CuIr2O6 (space group No. 136) was studied in r²SCAN+U, where its magnitude of e²qQ/h at the Ir site equals 377 MHz and its maximum iridium nuclear quadrupole resonance (NQR) frequency equals 188 MHz.
Ca2IrAu (space group No. 123) was studied in r²SCAN, where its magnitude of e²qQ/h at the Ir site equals 268 MHz, its maximum iridium nuclear quadrupole resonance (NQR) frequency equals 134 MHz, its EFG Vzz (Au) equals -1.70 ×10²¹ V/m², its gold electric field gradient (EFG) asymmetry parameter equals 0.00, its magnitude of e²qQ/h at the Au site equals 22.5 MHz and its maximum gold nuclear quadrupole resonance (NQR) frequency equals 11.2 MHz.
SrLa2YIr (space group No. 123) was studied in r²SCAN, where its magnitude of e²qQ/h at the Ir site equals 545 MHz and its maximum iridium nuclear quadrupole resonance (NQR) frequency equals 273 MHz.
La2AuC2 (space group No. 15) was studied in r²SCAN, where its magnitude of e²qQ/h at the Au site equals 154 MHz and its maximum gold nuclear quadrupole resonance (NQR) frequency equals 83.7 MHz.